the gas-phase dissociative electron attachment e⁻ + PEt → P⁻ + C2H5 was studied in ωB97M-V//ωB97X-D3(BJ) (remark: not checked against measurements), where its reaction threshold energy from thermochemistry at 0 K equals 1.86 eV.
Within PBE0-D3(BJ)//ωB97X-D3(BJ), the gas-phase dissociative electron attachment e⁻ + Sn(SH) → Sn⁻ + SH (remark: not checked against measurements) is found to have a reaction threshold energy from thermochemistry at 0 K of 1.77 eV.
Within r²SCAN-D4//ωB97X-D3(BJ), the loss of F⁻ from MgF₂ on gas-phase electron attachment to leave neutral MgF (remark: not checked against measurements) is found to have a reaction threshold energy from thermochemistry at 0 K of 2.57 eV.
Within PBE0-D3(BJ)//ωB97X-D3(BJ), the electron-impact fragmentation of NbF₅(NH₃) gas into the cation NbF₄(NH₃)⁺ and the atomic anion F⁻ (remark: not checked against measurements) is found to have a reaction threshold energy from thermochemistry at 0 K of 9.22 eV.
the gas-phase ion-pair formation e⁻ + triazole → C2H2N3⁺ (SMILES C1=NC=N[N]1) + H⁻ + e⁻ (parent molecule: 1,2,4-triazole) was studied in PBE0-D3(BJ)//ωB97X-D3(BJ) (remark: not checked against measurements; a ground state's spin is unsure), where its reaction threshold energy from thermochemistry at 0 K equals 14.16 eV.
Within CCSD(T)//ωB97X-D3(BJ), the gas-phase dissociative electron attachment e⁻ + SiMe3(SMe) → SiMe3 + SMe⁻ (remark: not checked against measurements) is found to have a reaction threshold energy from thermochemistry at 0 K of 2.07 eV.
the gas-phase ion-pair formation e⁻ + NMe3 → CH2NMe2⁺ + H⁻ + e⁻ (parent molecule: trimethylamine) was studied in PBE0-D3(BJ)//ωB97X-D3(BJ) (remark: not checked against measurements), where its reaction threshold energy from thermochemistry at 0 K equals 8.76 eV.
Within r²SCAN-D4//ωB97X-D3(BJ), the ionizing collision of an electron with a free RuClBr₃ molecule producing RuClBr₂ + Br⁺ + 2e (remark: not checked against measurements) is found to have a reaction threshold energy from thermochemistry at 0 K of 14.01 eV.
Within CCSD(T)//ωB97X-D3(BJ), the gas-phase dissociative electron attachment e⁻ + SiMeBr → SiBr + CH3⁻ (remark: not checked against measurements) is found to have a reaction threshold energy from thermochemistry at 0 K of 3.01 eV.
Within PBE0-D3(BJ)//ωB97X-D3(BJ), the gas-phase dissociative ionization e⁻ + InMeF(dmp) → InMeF⁺ + dmp + 2 e⁻ (dmp: 3-dimethylaminopropyl) (remark: not checked against measurements) is found to have a reaction threshold energy from thermochemistry at 0 K of 10.35 eV.
the gas-phase dissociative electron attachment e⁻ + TiCl2(OtBu) → TiCl2 + OtBu⁻ was studied in B2GP-PLYP-D3(BJ)//ωB97X-D3(BJ) (remark: not checked against measurements), where its reaction threshold energy from thermochemistry at 0 K equals 2.99 eV.
the gas-phase dissociative electron attachment e⁻ + Hdmap → (CH3)2NCH2CHCH3 + OH⁻ (parent molecule: 1-dimethylamino-2-propanol) was studied in PBE0-D3(BJ)//ωB97X-D3(BJ) (remark: not checked against measurements), where its reaction threshold energy from thermochemistry at 0 K equals 2.39 eV.
the loss of O⁻ from SbO₂F on gas-phase electron attachment to leave neutral SbOF was studied in CCSD(T)//ωB97X-D3(BJ) (remark: not checked against measurements), where its reaction threshold energy from thermochemistry at 0 K equals 0.79 eV.
Within ωB97M-V//ωB97X-D3(BJ), SOF⁺ formation from gas-phase SOF₂ (e⁻ + SOF₂ → SOF⁺ + F + 2e⁻) (remark: not checked against measurements) is found to have a reaction threshold energy from thermochemistry at 0 K of 13.76 eV.
SiCl(NH₂)⁺ formation from gas-phase SiCl₂(NH₂) (e⁻ + SiCl₂(NH₂) → SiCl(NH₂)⁺ + Cl + 2e⁻) was studied in PBE0-D3(BJ)//ωB97X-D3(BJ) (remark: not checked against measurements), where its reaction threshold energy from thermochemistry at 0 K equals 11.69 eV.
the gas-phase dissociative ionization e⁻ + AlMe(NEtMe) → AlMe⁺ + NEtMe + 2 e⁻ was studied in r²SCAN-D4//ωB97X-D3(BJ) (remark: not checked against measurements), where its reaction threshold energy from thermochemistry at 0 K equals 10.02 eV.
Within CCSD(T)//ωB97X-D3(BJ), the gas-phase dissociative electron attachment e⁻ + tBuF → CH3CFCH3 + CH3⁻ (parent molecule: tert-butyl fluoride) (remark: not checked against measurements) is found to have a reaction threshold energy from thermochemistry at 0 K of 3.80 eV.
Within B2GP-PLYP-D3(BJ)//ωB97X-D3(BJ), the gas-phase dissociative electron attachment e⁻ + BMe2(NMe2) → BMe2 + NMe2⁻ (remark: not checked against measurements) is found to have a reaction threshold energy from thermochemistry at 0 K of 4.76 eV.
Within B2GP-PLYP-D3(BJ)//ωB97X-D3(BJ), the gas-phase dissociative ionization e⁻ + HMe-amd → Me-amd + H⁺ + 2 e⁻ (parent molecule: N,N'-dimethylacetamidine) (remark: this method's mean absolute error is over its lab check's limit) is found to have a reaction threshold energy from thermochemistry at 0 K of 17.64 eV.
MoO⁺ formation from gas-phase MoOS (e⁻ + MoOS → MoO⁺ + S + 2e⁻) was studied in CCSD(T)//ωB97X-D3(BJ) (remark: not checked against measurements; some of this molecule's thresholds have a large triples correction; a ground state's spin is unsure), where its reaction threshold energy from thermochemistry at 0 K equals 12.22 eV.
the gas-phase dissociative ionization e⁻ + SbH2(NMe2) → SbH(NMe2) + H⁺ + 2 e⁻ was studied in ωB97M-V//ωB97X-D3(BJ) (remark: not checked against measurements), where its reaction threshold energy from thermochemistry at 0 K equals 16.09 eV.
Within ωB97M-V//ωB97X-D3(BJ), the loss of I⁻ from SrI₂ on gas-phase electron attachment to leave neutral SrI (remark: not checked against measurements) is found to have a reaction threshold energy from thermochemistry at 0 K of 0.76 eV.
Within PBE0-D3(BJ)//ωB97X-D3(BJ), the gas-phase dissociative electron attachment e⁻ + Ru(chd)(CO)3 → Ru(CO)3⁻ + chd (chd: 1,3-cyclohexadiene) (remark: not checked against measurements) is found to have a reaction threshold energy from thermochemistry at 0 K of 0.96 eV.
Within PBE0-D3(BJ)//ωB97X-D3(BJ), the gas-phase dissociative ionization e⁻ + ZnMe(NCO) → Zn(NCO)⁺ + CH3 + 2 e⁻ (remark: not checked against measurements) is found to have a reaction threshold energy from thermochemistry at 0 K of 12.16 eV.
Within B2GP-PLYP-D3(BJ)//ωB97X-D3(BJ), the electron-impact fragmentation of RuClBr₃ gas into the cation RuClBr₂⁺ and the atomic anion Br⁻ (remark: not checked against measurements; a ground state's spin is unsure) is found to have a reaction threshold energy from thermochemistry at 0 K of 8.04 eV.
the ionizing collision of an electron with a free CHFClI molecule producing CHFI + Cl⁺ + 2e was studied in r²SCAN-D4//ωB97X-D3(BJ), where its reaction threshold energy from thermochemistry at 0 K equals 16.31 eV.
the gas-phase dissociative ionization e⁻ + Ti(OMe)3(SMe) → Ti(OMe)3⁺ + SMe + 2 e⁻ was studied in ωB97M-V//ωB97X-D3(BJ) (remark: not checked against measurements), where its reaction threshold energy from thermochemistry at 0 K equals 9.48 eV.
the gas-phase dissociative ionization e⁻ + As(vinyl) → As + C2H3⁺ + 2 e⁻ was studied in r²SCAN-D4//ωB97X-D3(BJ) (remark: not checked against measurements), where its reaction threshold energy from thermochemistry at 0 K equals 11.61 eV.
the gas-phase ion-pair formation e⁻ + EtC≡CEt → CH3CHCCCH2CH3⁺ + H⁻ + e⁻ (parent molecule: 3-hexyne) was studied in ωB97M-V//ωB97X-D3(BJ) (remark: not checked against measurements), where its reaction threshold energy from thermochemistry at 0 K equals 10.01 eV.
the gas-phase dissociative electron attachment e⁻ + Co(CO)(NO)(CNMe) → Co(CO)(CNMe) + NO⁻ (CNMe: methyl isocyanide) was studied in PBE0-D3(BJ)//ωB97X-D3(BJ) (remark: not checked against measurements; the double hybrid and the other functionals disagree), where its reaction threshold energy from thermochemistry at 0 K equals 1.60 eV.
Within PBE0-D3(BJ)//ωB97X-D3(BJ), the gas-phase dissociative ionization e⁻ + Sn(tBu)(NMe2)2 → Sn(NMe2)2⁺ + tBu + 2 e⁻ (remark: not checked against measurements) is found to have a reaction threshold energy from thermochemistry at 0 K of 7.50 eV.
Within r²SCAN-D4//ωB97X-D3(BJ), the gas-phase dissociative electron attachment e⁻ + SnH3(tBu) → SnH2(tBu)⁻ + H (remark: not checked against measurements) is found to have a reaction threshold energy from thermochemistry at 0 K of 1.27 eV.